Simulation summary

spinel trisilicon tetranitride, +1.5% uniaxial strain parallel to [111]; LAK; energy difference ΔE with respect to the unstrained lattice 4.394 meV/atom; longitudinal stress in uniaxial tension (+) or compression (−) 11.57 GPa
AlInP2 (space group P-4m2), (100) biaxial strain, ε = -3%; PET-MAD-S 1.6 (machine-learned potential); energy difference ΔE with respect to the unstrained lattice 19.55 meV/atom; mean in-plane stress σ∥ (positive = tensile) -4.642 GPa
rutile vanadium(IV) oxide, +1% uniaxial strain parallel to [110]; PET-OMat-S (machine-learned potential); energy difference ΔE with respect to the unstrained lattice 1.279 meV/atom; longitudinal stress in uniaxial tension (+) or compression (−) 3.838 GPa
SiC (space group P42/mnm), -2% uniaxial strain along [100]; PET-MAD-S 1.6 (machine-learned potential); energy difference ΔE with respect to the unstrained lattice 4.024 meV/atom; longitudinal stress in uniaxial tension (+) or compression (−) -5.910 GPa
TaNO (space group C2/m), +2.4% biaxial strain in the (100) plane, other dimensions held; PBEsol; energy difference ΔE with respect to the unstrained lattice 24.97 meV/atom; mean in-plane stress σ∥ (positive = tensile) 11.80 GPa
rock-salt silver(I) chloride, +1.6% uniaxial deformation along [111], cell otherwise fixed; PBEsol; energy difference ΔE with respect to the unstrained lattice 1.020 meV/atom; longitudinal stress in uniaxial tension (+) or compression (−) 0.992 GPa
AgSrO2 (space group C2/m), +2.4% uniaxial deformation along [001], cell otherwise fixed; PBEsol; energy difference ΔE with respect to the unstrained lattice 3.251 meV/atom; longitudinal stress in uniaxial tension (+) or compression (−) 2.820 GPa
K3HCl2 (space group P-3m1), +1.5% uniaxial deformation along [11-20], cell otherwise fixed; PBEsol; energy difference ΔE with respect to the unstrained lattice 0.510 meV/atom; longitudinal stress in uniaxial tension (+) or compression (−) 0.385 GPa
2H-CuYO2, (0001) biaxial strain, ε = -1%; AM05; energy difference ΔE with respect to the unstrained lattice 1.742 meV/atom; mean in-plane stress σ∥ (positive = tensile) -1.883 GPa
ε-Bi2O3 (space group Pccn), -3% biaxial strain in the (100) plane; MACE-MPA-0 (machine-learned potential) (remark: doubtful: it relaxed to a cell whose proportions differ from the given one's by over 8%); energy difference ΔE with respect to the unstrained lattice 7.092 meV/atom; mean in-plane stress σ∥ (positive = tensile) -1.883 GPa
LaCo2Ga2B (space group P4/mmm), +1.12% shear strain between [100] and [001]; PET-OMat-S (machine-learned potential); energy difference ΔE with respect to the unstrained lattice 0.463 meV/atom; shear stress τ 0.853 GPa
indium(II) sulfide (InS) (space group R3m), (0001) biaxial strain, ε = -3.6%; r2SCAN+D4; energy difference ΔE with respect to the unstrained lattice 23.97 meV/atom; mean in-plane stress σ∥ (positive = tensile) -4.146 GPa
GaMg2AgO4 (space group I-42m), strained +2.25% in shear between [001] and [100]; r2SCAN; energy difference ΔE with respect to the unstrained lattice 1.079 meV/atom; shear stress τ 1.218 GPa
Ca2AsPS6 (space group R3), (0001) biaxial strain, ε∥ = +1%, ε⊥ = 0; LDA; energy difference ΔE with respect to the unstrained lattice 1.505 meV/atom; mean in-plane stress σ∥ (positive = tensile) 1.032 GPa
SC16 GaAs (space group Pa-3), +3% uniaxial strain along [001]; BEEF-vdW; energy difference ΔE with respect to the unstrained lattice 5.478 meV/atom; longitudinal stress in uniaxial tension (+) or compression (−) 2.714 GPa
AlGaNP (space group R3m), (0001) biaxial strain, ε = +1%; PBEsol; energy difference ΔE with respect to the unstrained lattice 1.998 meV/atom; mean in-plane stress σ∥ (positive = tensile) 2.057 GPa
Ag2Ba2SeTeF2 (space group P4mm), (100) biaxial strain, ε = +3%; PET-MAD-S 1.6 (machine-learned potential); energy difference ΔE with respect to the unstrained lattice 11.59 meV/atom; mean in-plane stress σ∥ (positive = tensile) 2.503 GPa
Zn3CdSe2Te2 (space group Pm), (010) biaxial strain, ε = -3.6%; r2SCAN; energy difference ΔE with respect to the unstrained lattice 21.78 meV/atom; mean in-plane stress σ∥ (positive = tensile) -3.591 GPa
InCu2Mg3 (space group P4/mmm), (001) biaxial strain, ε = -1.5%; PBEsol (remark: doubtful: the k-mesh, or the interpolation on it, may be too coarse); energy difference ΔE with respect to the unstrained lattice 3.081 meV/atom; mean in-plane stress σ∥ (positive = tensile) -2.039 GPa
orthorhombic cadmium diphosphide, -1.5% uniaxial strain parallel to [010]; PET-OMat-S+D3(BJ) (machine-learned potential); energy difference ΔE with respect to the unstrained lattice 0.852 meV/atom; longitudinal stress in uniaxial tension (+) or compression (−) -0.788 GPa
HgMgS2 (space group R-3m), (0001) biaxial strain, ε = +0.5%; SCAN+rVV10; energy difference ΔE with respect to the unstrained lattice 0.190 meV/atom; mean in-plane stress σ∥ (positive = tensile) 0.385 GPa
C49-titanium disilicide, (100) biaxial strain, ε = -1%; SevenNet-0 (machine-learned potential); energy difference ΔE with respect to the unstrained lattice 1.449 meV/atom; mean in-plane stress σ∥ (positive = tensile) -1.633 GPa
zinc-blende gallium(III) nitride, (110) biaxial strain, ε = -1.2%; Stillinger-Weber (force field); energy difference ΔE with respect to the unstrained lattice 4.075 meV/atom; mean in-plane stress σ∥ (positive = tensile) -4.680 GPa
K2NiF4-type ZrBa2O4, (001) biaxial strain, ε = -3%; SevenNet-l3i5+D3(BJ) (machine-learned potential); energy difference ΔE with respect to the unstrained lattice 24.25 meV/atom; mean in-plane stress σ∥ (positive = tensile) -8.069 GPa
In2AlMg (space group I-4m2), (001) biaxial strain, ε∥ = +3%, ε⊥ = 0; PBEsol (remark: doubtful); energy difference ΔE with respect to the unstrained lattice 12.25 meV/atom
SnGe5 (space group Imm2), (010) biaxial strain, ε = +1.5%; GFN1-xTB (tight binding); energy difference ΔE with respect to the unstrained lattice 4.500 meV/atom; mean in-plane stress σ∥ (positive = tensile) 1.822 GPa
AlGe2Sb (space group I-42d), (001) biaxial strain, ε = +0.8%; LAK; energy difference ΔE with respect to the unstrained lattice 1.111 meV/atom; mean in-plane stress σ∥ (positive = tensile) 0.783 GPa
In2ScYN4 (space group P2/m), (001) biaxial strain, ε = +2.4%; TM; energy difference ΔE with respect to the unstrained lattice 15.99 meV/atom; mean in-plane stress σ∥ (positive = tensile) 8.381 GPa
B2 potassium hydride, (001) biaxial strain, ε = +1.2%; PET-OMat-S+D3(BJ) (machine-learned potential); energy difference ΔE with respect to the unstrained lattice 0.950 meV/atom; mean in-plane stress σ∥ (positive = tensile) 0.655 GPa
B2NP (space group P-4m2), +2% uniaxial strain along [001]; r2SCAN+D4; energy difference ΔE with respect to the unstrained lattice 5.041 meV/atom; longitudinal stress in uniaxial tension (+) or compression (−) 9.657 GPa
Li2SrSiTe4 (space group I-42m), (001) biaxial strain, ε = +1.6%; r2SCAN; energy difference ΔE with respect to the unstrained lattice 2.226 meV/atom; mean in-plane stress σ∥ (positive = tensile) 0.729 GPa
Sn2CaSe3 (space group Immm), strained +2.25% in shear between [001] and [010]; r2SCAN (remark: doubtful: the cell may not be fully relaxed); energy difference ΔE with respect to the unstrained lattice 0.783 meV/atom; shear stress τ 0.425 GPa